First-principles data

InGa3P2Sb2 (Fmm2) by r2SCAN (remark: doubtful: it includes the strain energy of another functional's geometry) -> energy of mixing from In2PSb and Ga2PSb in the P-4m2 structure 10.85 meV/atom